Simulation summary

transition-state theory on optB88-vdW//r2SCAN+rVV10 (no better than guessing on published processes) run on pristine W(110) against a methylated amorphous SiO2 model of SiOCH bearing 2.8 Si-CH3 and 1.4 OH groups per nm², initial uptake of bis(ethylcyclopentadienyl)ruthenium after the inhibitor acetic acid (100 Pa; a full layer wherever it stays), precursor at 10 Pa (remark: r2SCAN+rVV10 missed its lab check on sticking probabilities; first steps on ideal surfaces, not a film's selectivity; one patch of a glass that a learned potential made; the slab may have a lower form; this approach missed its lab check on selectivity; uptake on W(110) is rough) finished: log10 of the uptake selectivity for W(110) over SiOCH (ratio of rates) at 150 °C = -15.7, log10 of the uptake selectivity for W(110) over SiOCH (ratio of rates) at 250 °C = -13.8, log10 of the uptake selectivity for W(110) over SiOCH (ratio of rates) at 350 °C = -12.5
PBEsol on HSE06 geometries run on indium gallium zinc oxide (P2/m), Cr_Ga, Ga and Zn ordered in rows, charge +2, spin 1/2, about Cs symmetry, nucleus: Cr with 5 O at 1.63 to 2.15 Å, part of the defect and with the most spin (remark: transition-metal guests' couplings missed their lab check; the orbital term is left out, and may be large) finished: isotropic ⁵³Cr hyperfine coupling constant = 24.3 MHz, b(⁵³Cr) (hyperfine convention A∥ = a_iso + 2b) = 24.6 MHz
ωB97M-V//ωB97X-D3(BJ) run on the gas-phase dissociative ionization e⁻ + GeH3(OMe) → GeH2(OMe)⁺ + H + 2 e⁻ (remark: not checked against measurements) finished: 0 K thermochemical limit for the reaction = 10.73 eV
RPBE//rev-vdW-DF2 run on the reaction Ni(CO)3* → Ni(CO)2* + CO* on Ni/Si-terminated NiSi(010) (axes b < a < c) finished: activation energy (Ea) relative to the adsorbed reactant state = 0.11 eV
r2SCAN + Boltzmann transport with a constant mean free path run on Lu5Ir3 (P63/mcm), r2SCAN structure (remark: not checked against measurements) finished: Δρ⊥/ρ0 (orbital, averaged over three axes, Bλ = 100 T·nm) = 3.2 %, Δρ⊥/ρ0 (orbital, averaged over three axes, Bλ = 1000 T·nm) = 73 %, orbital LMR at B × MFP = 100 T nm (mean of three axes) = 1.7 %, orbital LMR at B × MFP = 1000 T nm (mean of three axes) = 24 %
harmonic transition-state theory on rev-vdW-DF2 run on elementary step cyclo[C(CH2CH3)CH2CH2CH2CH]* → cyclo[C(CH2CH3)CH2CH2CHCH]* + H* over Si-terminated IrSi(011) (lattice parameters b < a < c) (remark: this method missed its lab check on barriers) finished: log10 k_fwd (s⁻¹) at 200 °C = 7.1, log10 k_fwd (s⁻¹) at 300 °C = 8.2, log10 k_fwd (s⁻¹) at 400 °C = 9.0, log10(k_rev/s⁻¹) at 300 °C, per site at unit coverages = 5.0, log10 of the reactive sticking probability at 300 °C = -0.3
scalar-relativistic Hartree-Fock run on neutral Be atom interacting with a neutral Te atom in vacuum, lowest electronic state found, classical scattering by the repulsive part of the potential, by centre-of-mass energy (remark: not checked against measurements) finished: momentum transfer cross-section σmt at a collision energy of 100 eV = 2.60 Å², momentum transfer cross-section σmt at a collision energy of 300 eV = 1.40 Å², momentum transfer cross-section σmt at a collision energy of 1000 eV = 0.616 Å², momentum transfer cross-section σmt at a collision energy of 3000 eV = 0.252 Å²
HSE06 (partly with r2SCAN force constants) + T-matrix and Boltzmann transport run on beta-carborundum, O_C, charge +2, no free-carrier scattering (remark: the same calculation in r2SCAN missed its lab check on dopants that give free carriers; the defect's scattering is probably a little low; may not be converged in the phonon mesh) finished: κ_lat(300 K) at a defect concentration of 1×10¹⁷ cm⁻³ = 540 W/(m·K), lattice thermal conductivity (LTC) with 1 × 10^18 defects/cm^3 at room temperature = 531 W/(m·K), κL at room temperature with 1 × 10¹⁹ defects/cm³ = 473 W/(m·K), κ_latt(300 K) at a defect concentration of 1×10²⁰ cm⁻³ = 303 W/(m·K), lattice thermal conductivity κL (300 K, 1e21 defects/cm³) = 143 W/(m·K)
optB88-vdW//r2SCAN+rVV10 run on amorphous SiO2 with 4.1 OH/nm², reaction O-H* + MoCl5 → O-MoCl4* + HCl at a full inhibitor layer of (3-aminopropyl)triethoxysilane (bound by APTES + H* → SiC7H18NO2* + C2H6O; 1.4 per nm²), 1.45 nm² cell (remark: not checked against measurements; one patch of a glass that a learned potential made; the separated products may be too high; the slab has a lower form) finished: E(separated products) − E(separated reactants) = 0.10 eV
PBEsol on rescaled r2SCAN geometries run on tungsten monocarbide (P-6m2), unsupported Ø 0.85 nm nanowire with [2-1-10] axial orientation, made, 16 atoms per repeat, as W8C8, 300 K, current along the wire (remark: not checked against measurements; functionals differ widely on its moments; its moments gain little, and may vanish with more k-points) finished: ballistic conductance Gb = 5.33 G₀, area-specific ballistic conductance G_bal/A = 0.727 ×10¹⁵ S/m², ballistic conductance per unit area normalised by its bulk value = 2.40, CRTA conductivity divided by the bulk value at identical τ = 2.54, proportion of the ballistic conductance G_bal in the spin channel with the higher transmission = 51 %
HSE06 on r2SCAN geometries run on amorphous mixed oxide of indium, gallium and zinc in the atomic proportions 3:1:2, In atom (bonded to 5 O; 2.83 Å from the defect) at interstitial H (charge -1; as a hydroxyl; nearest metals In at 2.7 Å, In at 2.8 Å, In at 2.8 Å, Ga at 2.9 Å and Zn at 3.3 Å) (remark: such values missed their lab check, which had only other elements; a learned potential made the glass; it may ionize in a larger cell; metals trap two of the electrons, and in HSE06 such forms are almost never as stable as charge +1) finished: C_Q(¹¹⁵In) = -292 MHz
r2SCAN on HSE06 geometries run on zinc-blende gallium(III) arsenide (F-43m), Va_Ga, charge -2, spin 1/2, about C3v symmetry, nucleus: Ga with 4 As at 2.45 to 2.46 Å, 4.73 Å from the atom with the most spin, mean of 3 alike (remark: sensitive to the k-mesh) finished: site spin magnetisation (Voronoi-cell integration) = -0.001 electrons
rev-vdW-DF2//r2SCAN+rVV10 run on NH2/OH/NH-terminated amorphous Si2N2O (1.7, 3.4 and 3.4 groups/nm², respectively), reaction O-H* + MoOCl4 → O-MoCl4(OH)*, 1.18 nm² cell (remark: not checked against measurements; its edge-sharing tetrahedra may be unusually reactive; one patch of a glass that a learned potential made; the product is barely a minimum; the slab has a lower form) finished: E(adsorbed products) − E(separated reactants) = -0.35 eV
transition-state theory on r2SCAN+rVV10 run on amorphous MoO3 slab with a surface OH density of 4.1 per nm², modeling the native oxide on molybdenum, reaction OH* + Hacac → acac* + H2O (Hacac = acetylacetone (enol)), 1.46 nm² cell, gas at 10 Pa (remark: this method missed its lab check on sticking probabilities; a structure isn't fully relaxed; one patch of a glass that a learned potential made) finished: Arrhenius activation energy of the reaction from the adsorbed state at 250 °C = 0.48 eV, log10(A / s⁻¹) for the reaction from the adsorbed state at 250 °C = 12.9, lg(k/s⁻¹) for the reaction starting from the adsorbed state, 250 °C = 8.3
HSE06 on r2SCAN geometries run on aluminium nitride (P63mc), nitrogen vacancy at the mixed (a+c) threading dislocation, Burgers vector 1/3⟨11-23⟩, line along [0001], glide plane (1-100), lowest core structure found, one defect per 10.0 Å of line (remark: not checked against measurements) finished: Fermi level above the bulk VBM at which the defect at the core changes between charge states -2 and -3 = 3.94 eV, charge transition level ε(+3/+2) in the bulk, relative to the VBM = 0.79 eV, charge transition level ε(+2/+1) in the bulk, relative to the VBM = 0.89 eV, charge transition level ε(+1/0) in the bulk, relative to the VBM = 4.23 eV, charge transition level ε(0/-1) in the bulk, relative to the VBM = 4.75 eV, charge transition level ε(-1/-2) in the bulk, relative to the VBM = 5.45 eV
rev-vdW-DF2//r2SCAN+rVV10 run on O-covered Re(0001) (8.6 O atoms per nm² on the terrace), etch step *ReO + *O → ReO2(g) (the Re is an adatom, and takes O from the terrace), 1.05 nm² cell (remark: not checked against measurements) finished: ΔE_rxn with the product adsorbed in its lowest-energy form found = -0.11 eV
rev-vdW-DF2 run on cyclic CH(SiCl3)CHCHCHCH adsorbed on Si-terminated CoSi2(111) finished: vibrational zero-point energy change accompanying adsorption = 0.01 eV, sum of net atomic Bader charges over the adsorbate = -0.07 e, Δφ on adsorption at 1.12 nm² per adsorbate = -0.50 eV, maximum harmonic vibrational wavenumber of the adsorbate = 3136 1/cm
r2SCAN+rVV10 run on clean strained-Si (001) surface (2×1, +1.5% in-plane strain), reaction Sb (adatom) + Si (top layer) → Sb (top layer) + Si (adatom) (incorporation of an adatom), 2.44 nm² cell (remark: not checked against measurements) finished: incorporation energy (negative if favourable) = -0.29 eV
rev-vdW-DF2 run on the reaction SiH3N(CH3)2* → SiH2N(CH3)2* + H* on Si/Ti-terminated C54-TiSi2(131) (axes a < b < c) (remark: not checked against measurements) finished: reaction energy with each species adsorbed separately = -0.66 eV
DFT-r2SCAN run on V_O + S near the interface of a-SiO2 on a-InGaZnO4 (model 2), 1.2 Å into the amorphous InGaZnO4 from interface 1 (remark: one site in one model; the defect moves or rebonds away from this site; a nearby site is lower; a lower structure may be missing; its depth differs with its charge; not checked against measurements) finished: energy required to remove the S atom to a free neutral atom at fixed defect charge +2 = 3.08 eV, S binding energy with EF at the valence band edge of a-InGaZnO4 (free-atom reference, positive = bound) = 3.08 eV
r2SCAN+rVV10 run on Sc- and Ta-codoped o-Hf0.5Zr0.5O2 (Pca2₁), Sc at 6.25% and Ta at 6.25% of the cation sublattice, stress-free, one quasi-random Hf14Zr14Sc2Ta2O64 cell, uniform polarization reversal with oxygen crossing the cation planes, through Pbcm (remark: this method missed its lab check; real films switch at far lower fields) finished: intrinsic Ec from the steepest slope of the path (forward) = 15.7 MV/cm, intrinsic coercive field from max. dE/dP along the path, backward switching = 15.7 MV/cm
DFT-r2SCAN run on amorphous mixed oxide of indium, gallium and zinc in the atomic proportions 1:3:2, 24 Zn atoms, defect-free, quenched sample 7 (remark: not checked against measurements; a learned potential made the glass) finished: standard deviation of the initial-state Zn 1s core-level shift across atoms = 0.30 eV, initial-state min(EB) − ⟨EB⟩ for Zn 1s = -0.74 eV, maximum ΔEB(Zn 1s) (initial-state, relative to the atoms' mean) = 0.43 eV
RPBE + a wind-force scattering model run on AlAu (P21/m), migration of a lattice Al atom into a neighboring V_Al site, 3.43 Å jump with fractional vector 0, -1, 0, from the 2e Al site whose nearest neighbor is Au at 2.61 Å to an equivalent one, cell with β = 92° (remark: the same calculation in r2SCAN missed its lab check; the jump passes through an intermediate minimum) finished: electromigration wind-force coefficient K, Z*_wind × ρ, with j parallel to the jump vector (negative = force in the direction of electron flow) = -93 μΩ·cm
HSE06 ΔSCF on r2SCAN+rVV10 geometries run on surface-hydroxylated m-ZrO2(-111) (4.5 OH_br/nm²), O atom (bonded to Mo, and to Zr of the surface) of intact adsorbed MoO2Cl2, coverage 0.75 per nm² (remark: not checked against measurements; a bond of the surface opens) finished: ΔEB(O 1s) relative to Mo-bonded O in MoO2Cl2 gas = -2.77 eV
ωB97M-V//ωB97X-D3(BJ) run on gaseous W(CO)5(N2), name: pentacarbonyl(dinitrogen)tungsten (remark: not checked against measurements) finished: vertical first electron affinity = 0.36 eV, adiabatic electron affinity (anion is a weakly bound complex of fragments) = 1.15 eV, vertical detachment energy (VDE) of the anion as a loosely bound fragment complex = 2.33 eV
DFT-r2SCAN run on twofold-coordinated N with a dangling bond (bonded to two Si) near the Si3N4/Si(001) interface, 0.7 Å into the Si from interface 1, Fermi level at the VBM of Si, against H2 molecules (remark: one site in one model; not checked against measurements) finished: ΔEf (q = +1) from the H-terminated site = 2.10 eV, ΔEf (q = -1) from the H-terminated site = 1.58 eV
DFT-HSE06 run on NH-for-S substitution in a free-standing octahedral (1T) HfS2 monolayer finished: favoured charge state q for EF in the middle of the gap = 0.00 e, only stable charge state q = 0.00 e
transition-state theory on r2SCAN+rVV10 (no better than guessing on published processes) run on bare Ru(0001) versus dried amorphous SiO2, with strained, exposed Si and 1.4 free OH per nm², initial uptake of RuO4 with no inhibitor, precursor at 10 Pa (remark: this method missed its lab check on sticking probabilities; first steps on ideal surfaces, not a film's selectivity; one patch of a glass that a learned potential made; the limits are for a further step that takes 1 s or no time; the slab has a lower form; this approach missed its lab check on selectivity; uptake on Ru(0001) may be too high; uptake on dried SiO2 may be too high) finished: lower limit of log10 of the uptake rate on Ru(0001) over that on dried SiO2 (150 °C) = 0.0, lower limit of log10 of the uptake rate on Ru(0001) over that on dried SiO2 (250 °C) = 0.0, lower limit of log10 of the uptake rate on Ru(0001) over that on dried SiO2 (350 °C) = 0.0, upper limit of log10 of the uptake rate on Ru(0001) over that on dried SiO2 (150 °C) = 6.1, upper limit of log10 of the uptake rate on Ru(0001) over that on dried SiO2 (250 °C) = 8.2, upper limit of log10 of the uptake rate on Ru(0001) over that on dried SiO2 (350 °C) = 9.6
ωB97M-V/SMD//B3LYP-D4 run on Si-Cl hydrolysis of Si(SiH3)3-Cl by H2O (halogen-etched Si cluster model, aqueous), 3 further explicit waters, in pure water, associative path (remark: this method missed its lab check) finished: Gibbs free energy of association of the separated reactants into the reactant complex at 25 °C = 19.3 kJ/mol, G_rel of the intermediate (adduct, 25 °C, separated reactants as reference) = 19.6 kJ/mol, G_rel of transition state 2 (H transfer and Si–Cl bond rupture, 25 °C, zero at the isolated reactants) = 24.9 kJ/mol, ΔG(separated reactants → product complex) at 25 °C = 11.9 kJ/mol
r2SCAN+rVV10 run on amorphous Si40O40N18C10H14 cell representing SiOCN with 11 at.% H, reaction Si-O + NH3 → Si-NH2 + H-O of one molecule with one Si-O bond, at one 1.62 Å bond picked as typical, with the attacked Si bonded to 3 O and 1 N, and the leaving O to 2 Si at an angle of 120° to the bond, before the molecule comes (remark: the glass is a bond-switching model) finished: Bader charge on Si at the site of attack = 3.21 e, partial charge (Bader) on the leaving O = -1.64 e
harmonic transition-state theory on rev-vdW-DF2 run on reaction CN* → C* + N* on Si-terminated TiSi(210) (axes b < c < a) (remark: this method missed its lab check on barriers; the surface itself rearranges) finished: log10(k_rev/s⁻¹) at 300 °C, per site at unit coverages = -1.5
r2SCAN-D4/SMD//B3LYP-D4 run on aqueous-phase silicon–nitrogen bond scission by two HF in silicon nitride modeled as the Si(NH2)2F-NHSiH3 cluster, 3 further explicit waters, etchant at 1 mol/L, its parts already together, associative path (remark: this method missed its lab check) finished: Gibbs free energy of association of the separated reactants into the reactant complex at 25 °C = -1.3 kJ/mol, relative Gibbs energy of TS1 (Si-F bond forming and H transfer, 25 °C, separated reactants taken as zero) = 5.9 kJ/mol, ΔG of the first intermediate (adduct) vs. separated reactants at 25 °C = -49.0 kJ/mol, free energy of the hydrogen-transfer transition state TS2 with respect to the isolated reactants at 25 °C = -50.8 kJ/mol, G_rel of intermediate 2 (adduct, 25 °C, reference: reactants at infinite separation) = -64.2 kJ/mol, Gibbs energy ΔG at 25 °C of the third intermediate (an adduct) referenced to infinitely separated reactants = -119.8 kJ/mol